{"compound": "Ca2MgNi4In3", "space_group": "P-4m2, No. 115", "method": "r2SCAN meta-GGA", "formation enthalpy [eV/atom]": -0.21}